PET-OMAD-S+D3(BJ) (machine-learned potential) run on LaNaNbO6Sc (C2/m, no. 12), uniaxial [100] strain of +2% finished: energy relative to the unstrained structure = 3.334 meV per atom, longitudinal stress in uniaxial tension (+) or compression (−) = 4.218 GPa
PET-MAD-S 1.6 (machine-learned potential) run on Ba2ZrTiO6 (Amm2), +1% uniaxial strain along [100] finished: energy relative to the unstrained structure = 0.981 meV per atom, longitudinal stress in uniaxial tension (+) or compression (−) = 2.261 GPa
CHGNet 0.3.0 (machine-learned potential) run on FeSi-type RuSi (P213), +0.75% biaxial strain in the (001) plane finished: energy relative to the unstrained structure = -8.517 meV per atom, half-trace of the in-plane stress tensor (compression negative) = 0.415 GPa
PET-MAD-S 1.6 (machine-learned potential) run on rock-salt InAs (Fm-3m), -1.6% uniaxial strain along [110] finished: energy relative to the unstrained structure = 1.148 meV per atom, longitudinal stress in uniaxial tension (+) or compression (−) = -1.054 GPa
DFT-PBEsol run on SiO2 (P6222), +0.75% uniaxial strain along [1-100] finished: energy relative to the unstrained structure = 0.307 meV per atom, longitudinal stress in uniaxial tension (+) or compression (−) = 0.950 GPa
PET-OMAD-S (machine-learned potential) run on hexagonal GaInO3 (P63/mmc, no. 194), -2% equibiaxial strain in (0001) finished: energy relative to the unstrained structure = 9.550 meV per atom, half-trace of the in-plane stress tensor (compression negative) = -6.870 GPa
SevenNet-0 (machine-learned potential) run on CoFe4Ni3 (I4/mmm, no. 139), uniaxial [001] strain of -1.5% finished: energy relative to the unstrained structure = 0.706 meV per atom, longitudinal stress in uniaxial tension (+) or compression (−) = -1.298 GPa
DFT (LDA) run on GeSSe, isolated sheet, -1.5% equibiaxial in-plane strain finished: energy relative to the unstrained structure = 3.450 meV per atom, mean in-plane stress (σ_xx + σ_yy)/2 (negative in compression) = -1.014 N/m
MACE-MPA-0 (machine-learned potential) run on Cs2LaO8Ta2 (P4/mmm, no. 123), uniaxial [100] strain of -0.8% finished: energy relative to the unstrained structure = 0.553 meV per atom, longitudinal stress in uniaxial tension (+) or compression (−) = -1.244 GPa
MACE-MPA-0 (machine-learned potential) run on Co6Ga2Mn3Si (I4/mmm, no. 139), (001) plane strained biaxially by +1%, remaining dimensions unchanged finished: energy relative to the unstrained structure = 2.775 meV per atom, half-trace of the in-plane stress tensor (compression negative) = 3.749 GPa
DFT-PBEsol run on ordered Ga2.5Al2.5C3N (P3m1, no. 156), under +5.4% shear between [11-20] and [1-100] finished: energy relative to the unstrained structure = 11.61 meV per atom, shear stress component = 5.753 GPa
PET-OMAD-S (machine-learned potential) run on C15 TaV2 (Fd-3m, no. 227), +1.2% equibiaxial strain in (001) finished: energy relative to the unstrained structure = 2.844 meV per atom, half-trace of the in-plane stress tensor (compression negative) = 2.555 GPa
SevenNet-0 (machine-learned potential) run on ordered NiGe0.5Si0.5 (Pmc21, no. 26), under +0.75% shear between [001] and [010] finished: energy relative to the unstrained structure = 0.161 meV per atom, shear stress component = 0.532 GPa
PET-OMat-S (machine-learned potential) run on B2CoMn (Pmn21, no. 31), uniaxial [100] strain of -0.5% finished: energy relative to the unstrained structure = 0.202 meV per atom, longitudinal stress in uniaxial tension (+) or compression (−) = -1.593 GPa
PET-OMAD-S (machine-learned potential) run on CrSb5Zr10 (I422, no. 97), +2% strain along [110], no Poisson relaxation finished: energy relative to the unstrained structure = 5.013 meV per atom, longitudinal stress in uniaxial tension (+) or compression (−) = 3.724 GPa
DFT (LDA) run on AgCu (P3m1, no. 156), -1.5% equibiaxial strain in (11-20) (remark: doubtful) finished: energy relative to the unstrained structure = 3.211 meV per atom
DFT-PBEsol run on silver tellurite (C2/m, no. 12), -3% strain along [100], no Poisson relaxation finished: energy relative to the unstrained structure = 3.254 meV per atom, longitudinal stress in uniaxial tension (+) or compression (−) = -1.680 GPa
r²SCAN+rVV10 run on α-germanium selenide (Pnma, no. 62), uniaxial [001] strain of -0.75% finished: energy relative to the unstrained structure = 0.146 meV per atom, longitudinal stress in uniaxial tension (+) or compression (−) = -0.174 GPa
PET-OMat-S (machine-learned potential) run on RuTa2W (P4/mmm, no. 123), uniaxial [110] strain of +1.5% finished: energy relative to the unstrained structure = 3.038 meV per atom, longitudinal stress in uniaxial tension (+) or compression (−) = 3.947 GPa
PET-OMAD-S (machine-learned potential) run on W2TeO9 (Cmmm), +4.5% shear strain between [001] and [010] finished: energy relative to the unstrained structure = 5.195 meV per atom, shear stress component = 2.394 GPa
PBE+D3 run on AsCa2Cl (P3m1, no. 156), +3% equibiaxial strain in (0001) finished: energy relative to the unstrained structure = 11.02 meV per atom, half-trace of the in-plane stress tensor (compression negative) = 1.899 GPa
MACE-MPA-0 (machine-learned potential) run on rock-salt hafnium carbide (Fm-3m, no. 225), -1.5% equibiaxial strain in (110) finished: energy relative to the unstrained structure = 11.54 meV per atom, half-trace of the in-plane stress tensor (compression negative) = -10.02 GPa
PET-MAD-S 1.6 (machine-learned potential) run on CoNi3Si8 (Cmmm), +0.8% uniaxial strain along [010] finished: energy relative to the unstrained structure = 0.461 meV per atom, longitudinal stress in uniaxial tension (+) or compression (−) = 1.438 GPa
PET-OMat-S+D3(BJ) (machine-learned potential) run on Mg7SeTe6 (R-3m, no. 166), +1.2% equibiaxial strain in (0001) finished: energy relative to the unstrained structure = 2.300 meV per atom, half-trace of the in-plane stress tensor (compression negative) = 1.228 GPa
DFT-PBE run on germanium dioxide (C2/c, no. 15), +1.6% equibiaxial strain in (001) finished: energy relative to the unstrained structure = 1.298 meV per atom, half-trace of the in-plane stress tensor (compression negative) = 1.103 GPa
PET-MAD-S 1.6 (machine-learned potential) run on IGZO (R3m, no. 160), (0001) plane strained biaxially by +2%, remaining dimensions unchanged finished: energy relative to the unstrained structure = 10.92 meV per atom, half-trace of the in-plane stress tensor (compression negative) = 7.181 GPa
DFT (LDA) run on S8SnTiZr2 (C2/m, no. 12), +0.8% equibiaxial strain in (100) finished: energy relative to the unstrained structure = 0.599 meV per atom, half-trace of the in-plane stress tensor (compression negative) = 0.563 GPa
SevenNet-l3i5 (machine-learned potential) run on L10 FeNi, -2% equibiaxial strain in (001) finished: energy relative to the unstrained structure = 6.582 meV per atom, half-trace of the in-plane stress tensor (compression negative) = -4.959 GPa
PET-MAD-S 1.6 (machine-learned potential) run on α-boron, uniaxial [1-100] strain of +1.5% finished: energy relative to the unstrained structure = 2.051 meV per atom, longitudinal stress in uniaxial tension (+) or compression (−) = 6.059 GPa
DFT-PBEsol run on ordered Cd0.5Zn0.5S (P3m1, no. 156), uniaxial [0001] strain of -2.4% finished: energy relative to the unstrained structure = 3.943 meV per atom, longitudinal stress in uniaxial tension (+) or compression (−) = -2.273 GPa
SevenNet-l3i5 (machine-learned potential) run on Ag2Sr (Imma, no. 74), +2% equibiaxial strain in (001) finished: energy relative to the unstrained structure = 3.020 meV per atom, half-trace of the in-plane stress tensor (compression negative) = 0.880 GPa
CHGNet 0.3.0 (machine-learned potential) run on c-boron nitride, +3% strain along [111], no Poisson relaxation finished: energy relative to the unstrained structure = 10.84 meV per atom, longitudinal stress in uniaxial tension (+) or compression (−) = 19.69 GPa